{"formula": "ZrTe2", "case": "ultrathin sheet, +1% uniaxial strain along a shortest lattice vector, other dimensions held", "xc": "DFT (PBEsol)", "density of states within about 0.2 eV of the Fermi level [states/eV per atom]": 0.294, "energy relative to the unstrained cell [meV/atom]": 0.853, "uniaxial stress, positive in tension [N/m]": 0.432}
{"formula": "Fe4N", "sg": "Pm-3m", "case": "+1% uniaxial strain along [001]", "xc": "DFT (PBEsol)", "remark": "doubtful", "density of states within about 0.2 eV of the Fermi level [states/eV per atom]": 1.239}
{"formula": "Nb4VN5", "sg": "I4/mmm", "xc": "optB86b-vdW", "density of states within about 0.2 eV of the Fermi level [states/eV per atom]": 0.562, "spin polarisation near the Fermi level [%]": 17.63, "largest spin moment on one atom [μB]": 1.010}
{"formula": "L10 AuCu", "sg": "P4/mmm", "case": "-2% biaxial strain in the (001) plane", "xc": "DFT (PBE)", "density of states within about 0.2 eV of the Fermi level [states/eV per atom]": 0.312, "mean Fermi velocity [10⁵ m/s]": 10.61}
{"formula": "Eu2SnTiO6", "sg": "P4/mmm", "xc": "r2SCAN meta-GGA", "remark": "doubtful", "density of states within about 0.2 eV of the Fermi level [states/eV per atom]": 0.357, "spin polarisation near the Fermi level [%]": 87.61}
{"formula": "Pt2Si", "sg": "I4/mmm", "xc": "WC", "density of states within about 0.2 eV of the Fermi level [states/eV per atom]": 0.254, "mean Fermi velocity [10⁵ m/s]": 10.43}
{"formula": "rock-salt GeC", "xc": "DFT-LDA", "density of states within about 0.2 eV of the Fermi level [states/eV per atom]": 0.423, "mean Fermi velocity [10⁵ m/s]": 6.923}
{"formula": "Ba2TiVS6", "sg": "P-3m1", "case": "+1.5% biaxial strain in the (0001) plane", "xc": "DFT (PBEsol)", "remark": "doubtful", "density of states within about 0.2 eV of the Fermi level [states/eV per atom]": 0.344}